formula  case  theory  result
Sb2Te3  recoiling Te atom, tetradymite structure, bonded to 3 Sb, 140-atom cell at 0 K, at r2SCAN+rVV10's lattice, kicked along [0.93 -1 0.07 0.06], 19° from pointing at a bonded neighbour, on a line that passes 1.0 Å from the Sb atom 2.8 Å ahead, one trajectory after a recoil of 18.8 eV  r2SCAN molecular dynamics  primary knock-on atom (PKA) kinetic energy Ek at a simulation time of 7.22 fs 18.42 eV; primary knock-on atom (PKA) kinetic energy Ek at a simulation time of 11.51 fs 17.56 eV; primary knock-on atom (PKA) kinetic energy Ek at a simulation time of 15.92 fs 15.78 eV; primary knock-on atom (PKA) kinetic energy Ek at a simulation time of 23.21 fs 10.54 eV; primary knock-on atom (PKA) kinetic energy Ek at a simulation time of 36.42 fs 4.36 eV; primary knock-on atom (PKA) kinetic energy Ek at a simulation time of 54.32 fs 3.88 eV
WS₂ (tungsten disulphide)  recoil event initiated on the sulfur sublattice, 2H polytype, 3 W bonds, 150-atom cell, 0 K, lattice relaxed with r2SCAN+rVV10, recoil direction [0.8 -1 0.2 -0.14], 60° from a bond, straight path passing 1.4 Å from the S atom 2.8 Å ahead, single trajectory, initial kinetic energy 14.3 eV  r2SCAN molecular dynamics  primary knock-on atom (PKA) kinetic energy Ek at a simulation time of 40.05 fs 4.93 eV; primary knock-on atom (PKA) kinetic energy Ek at a simulation time of 58.88 fs 2.02 eV; primary knock-on atom (PKA) kinetic energy Ek at a simulation time of 90.58 fs 0.55 eV; primary knock-on atom (PKA) kinetic energy Ek at a simulation time of 130.73 fs 0.90 eV; primary knock-on atom (PKA) kinetic energy Ek at a simulation time of 197.23 fs 0.27 eV; primary knock-on atom (PKA) kinetic energy Ek at a simulation time of 296.9 fs 0.16 eV